DFT results

According to r2SCAN meta-GGA, an O atom (bonded to 2 In and 2 Zn; 2.83 Å from the defect) at an O vacancy (charge +2; the missing O was bonded to 2 In and 1 Zn; nearest metals Zn at 2.3 Å, In at 2.3 Å, In at 2.8 Å, In at 3.1 Å and In at 3.2 Å) in amorphous InGaZnO_x (In/Ga/Zn molar ratio 2/1/3) (remark: not checked against measurements; a learned potential made the glass; without the cell's charged background, about 0.2 eV higher per unit of positive charge; with the core hole its sign may differ) has an O 1s XPS binding energy shift (initial-state approximation) referenced to the mean of all O sites in the defect-free film of -0.14 eV and a change in the atom's initial-state O 1s binding energy on introducing the defect of -0.02 eV.
At the r²SCAN+rVV10 level, the band of the Si-O stretch of OH bonded to Si (mixed with the motion of the slab's own bonds; the lower in wavenumber of 2 such; 2 modes per cell) at the reacting site after the step O-SiMe3* + SiCl4 → O-SiCl3* + SiMe3Cl (earlier: SiMe3(NMe2) binds at O-H and loses NMe2 as HNMe2) on hydroxylated α-cristobalite SiO<sub>2</sub>(101) (single silanols, 4.9 OH/nm²) (1.6 nm² cell) (remark: the product may have lower forms) shows a mean bond distance of the stretching bonds of 1.629 Å, a Cartesian force constant of the bonded pair projected onto the bond axis of 26.5 eV/Å² and an assigned motion's contribution to the vibrational band of 73 %.
At the r2SCAN meta-GGA level, Bi diffusion along the coincidence interface of Rh(111) with O-terminated α-quartz SiO2(0001) (matched at 13:4 surface cells, rotated by 13.9°, SiO2 strained by -1.5% and -1.5%) (remark: this method missed its lab check; an idealized interface; metastable, as the host can rebuild around the defect; the defect probably lies lower away from the interface) shows an energy of the segregated solute minus that at its most stable site in bulk Rh of -1.84 eV.
According to r²SCAN with semicore states, the 90 O atoms in amorphous InGaZnO_x (In/Ga/Zn molar ratio 1/1/2) (defect-free, quenched sample 7) (remark: such values missed their lab check; a learned potential made the glass) has a mean absolute C_Q(¹⁷O) (all sites) of 3.54 MHz, a mean absolute ¹⁷O C_Q of the 40 OM3 sites (M = metal) of 4.83 MHz and a mean absolute ¹⁷O C_Q of the 49 OM4 sites (M = metal) of 2.47 MHz.
According to PBEsol on HSE06 geometries, the As<sub>N</sub>–Fe<sub>Ga</sub> pair in GaN (gallium nitride) (charge +1, spin 2, about C3v symmetry, nucleus: Ga with 4 N at 1.94 to 2.00 Å, 4.66 Å from the atom with the most spin) (remark: may be spin-contaminated) has a ⁶⁹Ga quadrupolar coupling constant C<sub>Q</sub> of 12.2 MHz and a spin-up minus spin-down electron count in the atom's Voronoi cell of 0.002 electrons.
According to DD-r²SCAN, the Y<sub>Al</sub>–O<sub>i</sub> pair in sapphire (alumina) (in its lowest form at each charge) (remark: the supercell may bias an open shell's anisotropy; not checked against measurements) has a lowest eigenvalue of the elastic dipole tensor in charge state +2, with the Fermi level at the VBM (positive for lattice expansion) of 33.0 eV, a middle eigenvalue of the elastic dipole tensor, charge state +2, E<sub>F</sub> at the valence band maximum (positive for lattice expansion) of 40.6 eV and a largest elastic dipole eigenvalue at charge +2, Fermi energy at the valence-band maximum (positive if the lattice expands) of 52.6 eV.
At the PBEsol ΔSCF on r²SCAN+rVV10 geometries level, a C atom (in C12H29N3Ta; bonded to N and 3 C) of the adsorbed product of the step O-H* + Ta(NtBu)(NEt2)3 → O-Ta(NtBu)(NEt2)2* + HNEt2 on hydroxylated (001) surface of monoclinic HfO<sub>2</sub> with 7.6 bridging OH groups per nm² (coverage 0.95 per nm²) (remark: its lab check passed, but had no case like this; the product may have lower forms) shows a C 1s core-level binding energy (CLBE, from the surface's pre-adsorption vacuum level, aligned to one measured peak) of 290.70 eV.
According to r2SCAN meta-GGA, Si-site Ta at the (113) twin boundary in the C54 phase of TiSi<sub>2</sub> (substituting on the most compressed Si site, one solute atom per 0.72 nm², with a the shortest axis and c the longest) (remark: not checked against measurements; the solute relaxes over 1 Å off that site) has a solute segregation energy, referenced to a substitutional site in bulk TiSi<sub>2</sub> (negative values favour segregation) of 0.16 eV.
At the ωB97M-V with measured sublimation enthalpies level, the reaction Cu(acac)2(g) + H2(g) → Cu(s) + Hacac(g) + CH3CCH(g) + CH2CO(g) + H2O(g) (Hacac: acetylacetone (enol), acac: acetylacetonate) (remark: this method missed its lab check) shows a 298 K reaction enthalpy of 2.11 eV.
According to HSE06-D3(BJ)//r²SCAN+rVV10, the etch step (*N)2(*NH)SiCl + HCl(g) + H2O(g) → (*N)2SiCl2···*NH2 + H2O(g) (HCl adding across the Si-N back bond (to *NH), with H2O as the proton's relay) on β-Si<sub>3</sub>N<sub>4</sub>(0001) at surface densities of 6.0 Cl nm⁻² and 6.0 NH nm⁻² (1.50 nm² cell) (remark: r2SCAN+rVV10 missed its lab check on barriers; a higher saddle may lie on the way; a lower path may exist) has an E<sub>a</sub> (from the adsorbed state) of 2.12 eV, a transition-state energy relative to the separated reactants of 1.53 eV, a reverse energy barrier ΔE‡ relative to an intermediate of 0.46 eV and a largest forward energy span between any two states of the reaction profile, including desorption of 2.31 eV.
According to HSE06 on r²SCAN geometries, a Ga atom (bonded to 4 O; 3.79 Å from the defect) at an O vacancy (charge 0; the missing O was bonded to 2 Ga and 1 Zn; nearest metals Ga at 1.7 Å, Zn at 1.7 Å, Ga at 2.4 Å, Ga at 3.2 Å and Ga at 3.5 Å) in amorphous ternary oxide containing gallium and zinc in a mole ratio of 2 to 1 (remark: such values missed their lab check; a learned potential made the glass) has a ⁷¹Ga NMR quadrupolar coupling parameter C_Q of -11.6 MHz.
At the r²SCAN+rVV10 level, AlN(0001) having three Al–OH and one Al–H<sub>2</sub>O per four top-layer Al atoms, with 9.0 Al–OH per nm² then converted to Al–Br (1.00 nm² cell) (remark: a rebuilt layer, which a real surface needn't reach; from a provisional projection; the polar slab has an unscreened field; the starting surface has a lower form) shows a mean ICOHP per Br–Al bond, added Br with 1 Al neighbours of -6.62 eV and a ⟨ICOBI⟩(Br–Al), added Br, CN_Al = 1 of 0.88.
According to r²SCAN+rVV10, the reaction Si-N + H2 → Si-H + H-N of one molecule with one Si-N bond in amorphous Hf2Si2O5N2 (at one 1.69 Å bond picked as typical, with the attacked Si bonded to 2 O and 2 N, and the leaving N to 3 Si at angles of 120° and 151° to the bond, before the molecule comes) (remark: a learned potential made the glass) has a net Bader charge of the silicon atom under attack of 3.16 e and a QTAIM charge of the leaving N atom of -2.32 e.
According to HISS, an O vacancy near the interface of monoclinic ZrO<sub>2</sub>(001) on amorphous SiO<sub>2</sub> (0.6 Å into the amorphous SiO2 from interface 2, at a site bonded to 1 Si + 1 Zr) (remark: one site in one model; not converged with the cell's size; the same calculation in HSE06 missed its lab check) has a thermodynamic transition level ε(+2/0) referenced to the valence band maximum of monoclinic ZrO<sub>2</sub> of 4.35 eV.
At the r2SCAN meta-GGA level, substitutional Cu on the Ga site at the As-core undissociated 60° dislocation in GaAs (gallium arsenide) (F-43m, No. 216) (Burgers vector 1/2⟨110⟩, line along ⟨110⟩, glide plane (111), core structure: glide set, with a 5/7 ring and a single period, one defect per 16.0 Å of line) (remark: this method missed its lab check in Si) shows a defect–dislocation interaction energy, attraction counted as positive, Fermi energy 0.16 eV above the valence band edge of 1.10 eV and a defect–dislocation interaction energy, attraction counted as positive, Fermi energy 0.72 eV above the valence band edge of 0.37 eV.
According to LC-ωPBE-D3(BJ)/SMD//B3LYP-D4, the aqueous cleavage of the Si-N bond of Si(OSiH3)3-NHSiH3 (a cluster model of silicon oxynitride) by H2F3⁻ (3 further explicit waters, etchant at 1 mol/L, associative path) (remark: this method missed its lab check; the change with temperature is unreliable; ωB97M-V's Si-N barriers are far below those from measured etch rates) has a log10 of the per-bond transition state theory rate in s⁻¹ at 80 °C in 1 M etchant of 2.3.
At the r²SCAN+rVV10 level, the etch step (*Ge)2(*GeBr)GeBr + Br(g) → Ge-Br-Ge, with the radical bridging the two atoms whose bond has parted (Br• breaking the Ge-Ge dimer bond) on germanium (100)-(2×1) with a single bromine on each dimer atom (1.28 nm² cell) (remark: the saddle may be that of another motion; without the halogen atom's spin-orbit coupling) shows a change in zero-point energy from the separated reactants to the transition state of 0.01 eV.
According to rev-vdW-DF2, an ordered monolayer of the phosphonic acid C12H27O3P (R-PO(OH)2 → RPO3H* + ½ H2, R = dodecyl) on bare Pd(111) surface (3.81 molecules per nm², 1 per cell) (remark: not checked against measurements; r2SCAN+rVV10's magnetism here may be an artefact) has a reaction energy per molecule relative to the uncoated surface and gas-phase molecules (negative = favorable) of -1.97 eV, an areal reaction energy ΔE/A (uncoated surface and gas as reference, ΔE < 0 favorable) of -7.5 eV/nm² and a substrate workfunction (WF) before SAM deposition of 5.60 eV.
At the r2SCAN meta-GGA level, an O atom (bonded to 3 In and 1 Zn; 3.69 Å from the defect) at an O vacancy holding one H (charge -1; as H on metal; the missing O was bonded to 1 In, 1 Ga and 1 Zn; nearest metals In at 1.8 Å, Zn at 2.1 Å, Ga at 2.3 Å, In at 3.2 Å and In at 3.3 Å) in amorphous InGaZnO_x (In/Ga/Zn molar ratio 2/3/1) (remark: such values missed their lab check; a learned potential made the glass; it may ionize in a larger cell; metals trap two of the electrons, and in HSE06 such forms are almost never as stable as charge +1; includes a lasting rearrangement of the glass) shows a nuclear quadrupole coupling constant C_Q of ¹⁷O of -3.74 MHz and a quadrupole asymmetry parameter η of 0.62.
At the DD-r²SCAN level, P on Si's site next to a vacancy of Si in 4H-SiC (P63mc) (on the hexagonal site of Si and the quasi-cubic site of Si, net spin 3 μB at charge 0 and 2 μB at charge -1, in a metastable form at charge -1) (remark: the spin is unsure; such values missed their lab check) shows a vertical optical emission energy, conduction band to defect, charge 0 before capture of 1.21 eV, a vertical photoionization energy for electron emission from charge state -1 of 1.83 eV, a vertical photoluminescence energy for hole capture at charge -1 of 1.67 eV and a vertical absorption energy for exciting a valence band electron to the defect at charge 0 of 2.29 eV.
According to r²SCAN+rVV10 with HSE06 band edges, Bi<sub>Mo</sub> in rhombohedral molybdenum disulfide (remark: such peaks were too low in GaN; this method missed its lab check on levels) has a peak emission energy E<sub>em</sub> for electron capture at charge 0 (if radiative) of 1.07 eV.
At the r²SCAN with semicore states level, a Zn atom (bonded to 4 O at 1.92 to 2.04 Å) in amorphous ternary oxide containing indium and zinc in a mole ratio of 1 to 5 (defect-free, quenched sample 4) (remark: such values missed their lab check; a learned potential made the glass) shows a zinc-67 quadrupolar coupling C_Q of 23.1 MHz.
According to r²SCAN+rVV10, the clean (2×2) adatom-reconstructed Si(111) surface, with rest atoms, after uptake of 15.6 Cl atoms/nm² (1.53 nm² cell) (remark: a rebuilt layer, which a real surface needn't reach) has a Q<sub>Bader</sub> (mean) of added Cl bound to 1 Si of -0.76 e and an average Cl–Si bond length of added Cl bonded to 1 Si of 2.056 Å.
At the rev-vdW-DF2 level, an ordered monolayer of the sulfonic acid C10H5F17O3S (R-SO3H → RSO3* + ½ H2, R = 1H,1H,2H,2H-perfluorodecyl) on bare Ta(110) surface (remark: this kind of calculation missed its lab check) shows a SAM packing density with the lowest energy per adsorbate (2.61 vs 3.26 vs 3.72) of 3.26 molecules/nm².
According to optB88-vdW//rev-vdW-DF2, the reaction C2H6* → 2 CH3* on Sc/Si-terminated ScSi(010) (axes c < a < b) (remark: not checked against measurements) has a surface reaction energy ΔE, each adsorbate in its own cell of -0.15 eV.
According to BEEF-vdW on rev-vdW-DF2 geometries, an ordered monolayer of the thiol C11H25NS (R-SH → RS* + H*, R = 11-aminoundecyl, H* on a surface anion) on bare monoclinic WO3(001) (3.69 molecules per nm², 2 per cell) (remark: this kind of calculation missed its lab check; such changes were mostly too negative; protons moved, so the layer isn't quite the equation's product) has a work function shift ΔΦ on coating (vacuum-level step, excluding band bending) of -2.41 eV.
At the GGA-PBEsol level, the band of the bend of OH bonded to two Zr (mixed with the antisymmetric Zr-O stretch of OH bonded to two Zr; symmetric Zr-O stretch of OH bonded to two Zr; the 4th highest in wavenumber of 4 such; 5 modes per cell) on hydroxylated m-ZrO<sub>2</sub>(001) surface at a bridging OH coverage of 7.5 nm⁻² (1.1 nm² cell) (remark: such values missed their lab check in r2SCAN+rVV10; less sure, as it couples to atoms that were held) shows an intensity-weighted mean harmonic frequency of 483 1/cm.
At the GGA-PBEsol level, Ca-Ge co-doped h-BN-like AlN (25% Ca, 25% Ge of cation sites), constrained to be planar (stress-free, one quasi-random Al24Ca12Ge12N48 cell) (remark: not checked against measurements) shows an a lattice parameter of 3.475 Å and a unit-cell parameter c of 4.416 Å.
According to PBE0-D3(BJ)/SMD//B3LYP-D4, hydrolysis of the Si–O bond in the SiO<sub>2</sub> cluster model Si(OH)<sub>3</sub>-OSi(OSiH<sub>3</sub>)<sub>3</sub> by H2O in aqueous solution (3 further explicit waters, in pure water, associative path) (remark: this method missed its lab check; in ωB97M-V/SMD it lies below a neighboring minimum, so is no barrier from that side) has a free energy of the Si–O bond-forming transition state TS1 relative to the isolated reactants at 25 °C of 51.9 kJ/mol, a Gibbs energy ΔG of transition state 2 (transfer of hydrogen) relative to the infinitely separated reactants at 25 °C of 73.9 kJ/mol and a ΔG‡ of TS4 (Si–O bond scission) measured from the separated reactants at 25 °C of 78.3 kJ/mol.
According to LC-ωPBE-D3(BJ)/SMD//B3LYP-D4, the aqueous cleavage of the Si-O bond of Si(OH)2-O in the ring Si(OH)2O(SiH2O) (a cluster model of strained SiO2) by H3PO4 with H3O⁺ (3 further explicit waters, etchant at 1 mol/L, its parts already together, associative path) (remark: this method missed its lab check) has a reactant-complex free energy at 25 °C, referenced to the free reactants of 27.1 kJ/mol, a free energy of the Si–O bond-forming transition state TS1 relative to the isolated reactants at 25 °C of 34.3 kJ/mol, a relative Gibbs energy of the intermediate adduct (25 °C, separated reactants taken as zero) of 6.6 kJ/mol, a ΔG(separated reactants → TS2) for Si–O bond cleavage with transfer of hydrogen at 25 °C of 3.2 kJ/mol and a free energy of the product complex with respect to the isolated reactants at 25 °C of -71.1 kJ/mol.
According to DD-RSH-CAM, I on Sb's site in AlSb (F-43m) (remark: a charge may not be stable; a further charge may be stable) has a minimum stable charge state of -2 e.
At the PW6B95-D3(BJ)//ωB97X-D3(BJ) level, the bimolecular gas-phase exchange GaF<sub>3</sub> + BBr<sub>3</sub> → GaBrF<sub>2</sub> + BBr<sub>2</sub>F (remark: not checked against measurements) shows a ΔH<sub>rxn</sub> at 298 K of -117.0 kJ/mol.